Formula; Space group; Method; Remark; Result
R-3c GaF3(01-12) covered by P2_1/m ZrSe3(001); -; r2SCAN+rVV10; -; "work of separation 0.207 J/m²; shortest distance across 2.88 Å; interface dipole -0.448 eV"
Fdd2 PtF4(100)/Fm-3m SrTe(100) heterointerface; -; r2SCAN+rVV10 with HSE06 band edges; -; "valence offset (film less substrate) -1.97 eV; conduction offset (film less substrate) -0.869 eV"
P-3m1 PtTe2(0001) contact on P-4m2 AlInAs2(100) [zincblende (110)]; -; r2SCAN+rVV10 with HSE06 band edges; this method failed a lab check: a barrier's change between two metals on one substrate; "electron barrier 0.596 eV; hole barrier 0.802 eV"
Imma BaPbO3(121) covered by P-6m2 WC(10-10); -; r2SCAN+rVV10; -; "shortest distance across 1.31 Å; interface dipole -0.0529 eV"
Ni3Sc deposited on HfO2; -; r2SCAN; "a learned potential made the glass; this method failed a lab check: effective work function on HfO₂"; effective work function 3.87 eV
F-43m BeS(110) covered by P4_2/mnm MoO2(100); -; r2SCAN+rVV10; -; "shortest distance across 1.55 Å; interface dipole -0.107 eV"
Fm-3m Pt(111) on P-3m1 CaZn2P2(0001), fit 2; -; r2SCAN+rVV10; -; "shortest distance across 2.40 Å; interface dipole 0.907 eV"
Cmcm MgTi2O5(001) on Pnna BiNbO4(010); -; r2SCAN+rVV10 with HSE06 band edges; -; "valence offset (film less substrate) -0.282 eV; conduction offset (film less substrate) 0.0276 eV"
Fd-3m TiW(100) [bcc (100)] covered by P6_3/mmc Hf(0001); -; r2SCAN+rVV10; -; "work of separation 3.77 J/m²; shortest distance across 2.62 Å; contact potential 0.866 eV"
R-3m PtCoO2(0001) covered by Pm-3m PrCd(100), lattice match 4; -; r2SCAN+rVV10; -; "work of separation 5.40 J/m²; shortest distance across 2.27 Å; contact potential -2.39 eV"
ordered Ba0.5Sr0.5Pb3; R3m, rhombohedral; r2SCAN; -; "density 9.15 g/cm³; energy above competing phases 11 meV/atom; cohesive energy 3.06 eV/atom; states at Fermi level 0.21 per eV per atom"
Pm-3m KMnF3(100) covered by I4_1/amd BaCu2O2(001); -; r2SCAN+rVV10; -; "work of separation 1.58 J/m²; shortest distance across 1.99 Å; interface dipole -0.437 eV"
R-3m Sr2NBr(10-14) on I-42d CuInSe2(110), fit 2; -; r2SCAN+rVV10 with HSE06 band edges; -; "valence offset (film less substrate) -0.728 eV; conduction offset (film less substrate) 1.41 eV"
amorphous SiO2/HfO2 with an oxide layer of 50% Gd and 50% Ta; -; r2SCAN; a learned potential made the glass; "threshold shift -0.164 V; added thickness 3.01 Å; energy per cation from its crystalline oxide -0.075 eV"
R-3m AgScO2(0001) on Fm-3m CeO2(111); -; r2SCAN+rVV10 with HSE06 band edges; -; "valence offset (film less substrate) 2.04 eV; conduction offset (film less substrate) 2.08 eV"
HfSiO4/GaN interface; -; r2SCAN; a learned potential made the glass; "insulator density 5.17 g/cm³; insulator's optical permittivity 2.93"